PBEsol0 gives P_S (next to 2 Be) in BeHgZnS3 (beryllium mercury zinc sulfide) (space group Imm2, #44) (1 in 15) a computed maximum bandgap in the neighbourhood of the Fermi energy of 1.389 eV, a net spin magnetic moment per cell of 1 μ_B and a maximum local spin moment of 0.256 μ_B.
r2SCAN gives Al_Ni^× in intermetallic Ti2NiAl (space group I4/mmm, #139) (32-atom cell, from the pure elements) an E_f of 0.75 eV.
PBEsol gives intermetallic Ta4NbMo (space group P4/mmm, #123) a cell volume per atom of 17.2 Å3/atom.
PBEsol predicts that MgZnIn2As2Se2 (space group Pm) has a formation energy referenced to the R3m phases of ZnInAsSe and MgInAsSe of 2.761 meV/atom.
SG4 predicts that C_i^× in Ca2Mg5As3N2 (space group I4/mmm, #139) (24-atom cell, from the pure elements) (remark: doubtful: it includes the strain energy of another functional's geometry) has an E_f of 2.62 eV.
r2SCAN gives In_Sn in Be2Sn2P3As (space group C2, #5) (1 in 8) an a-axis length of 12.27 angstrom, a b-axis length of 5.449 angstrom, a c of 5.445 angstrom, an average distance from the dopant site to its 4 nearest neighbors of 2.558 angstrom and a change in average atomic volume of -0.160 %.
PBEsol predicts that intermetallic CoNi2(001) (space group I41/amd, #141) (10.3 Å film) has a work function φ of 4.93 eV.
PBEsol gives a neutral Se vacancy (site 2 of 3) in Y6AsSe5 (space group C2/m) (36-atom cell) a density of electronic states g(E) within roughly 0.4 eV on either side of the Fermi level of 0.467 states/eV per atom.
vdW-DF3-opt1 predicts that a (001)-oriented surface of TaNbN (tantalum niobium nitride) (space group P21/m, #11) (10.8 Å film) has a surface energy per unit area of 3.25 J m⁻².
HSEsol gives tetragonal SrWO4 a computed maximum bandgap in the neighbourhood of the Fermi energy of 6.147 eV and a computed E_LUMO − E_HOMO of 6.147 eV.
r2SCAN gives intermetallic Y4CuIn(010) (space group P21/m, #11) (13.9 Å film) a surface energy per unit area of 1.15 J m⁻².
HSE06 gives Mn_Ta (next to 8 Nb) in intermetallic Ta4Nb5 (space group P-3m1, #164) (1 in 16) a density of electronic states g(E) within roughly 0.4 eV on either side of the Fermi level of 1.071 states/eV per atom.
LAK predicts that In substituting for Pb in AgPb2ClBr4 (space group C2/m) (1 in 6) (remark: doubtful: it includes the strain energy of another functional's geometry) has a substitution energy of 1.10 eV.
PBEsol gives double perovskite La2NiTiO6(010) (5.5 Å film) an ionisation energy of 4.41 eV.
r2SCAN predicts that Hf_Ti^× in Hf2Ti2N3 (hafnium titanium nitride) (space group P-1, #2) (35-atom cell) has an average nearest-neighbor outward relaxation at the defect site of 0.045 angstrom and a greatest distance moved by any host atom of 0.069 angstrom.
HSE06 gives the (010) surface of CaMg3Zn (space group P21/m) (8.5 Å film) (remark: doubtful) a density of electronic states g(E) within roughly 0.2 eV on either side of the Fermi level of 0.374 states/eV per atom.
HSE06 gives a (100)-oriented surface of AuSn5Sb4 (gold tin antimonide) (space group I4/mmm, #139) (4.2 Å film) (remark: doubtful) a work function φ of 4.51 eV.
r2SCAN predicts that a neutral N interstitial in Zr4BN2 (space group P21/m) (28-atom cell) has a greatest distance moved by any host atom of 0.378 angstrom.
vdW-DF3-opt1 gives a neutral Ca vacancy in CaPt3P (space group Pm) (30-atom cell, from the pure elements) (remark: doubtful: it includes the strain energy of another functional's geometry) an E_f of 3.84 eV.
r2SCAN+rVV10 gives intermetallic LaNiCu2 (space group R3m, #160) a density of electronic states g(E) within roughly 0.2 eV on either side of the Fermi level of 0.499 states/eV per atom and an average Fermi velocity of 3.859 10⁵ m/s.
r2SCAN gives Al5PSb4(11-20) (space group R3m, #160) (8.5 Å film) a computed smallest valence-to-conduction band gap at the same k-point of 1.419 eV.
B3LYP predicts that Lu2S2Te (space group Immm, #71) has a computed bandgap of 2.86 eV.
r2SCAN gives CoNi2Cu (space group I4/mmm) a net magnetization of 0.82 μ_B/atom.
r2SCAN gives P_Ga^× in In3GaP3Sb (space group Amm2, #38) (32-atom cell, from the pure elements) an E_f of 2.42 eV.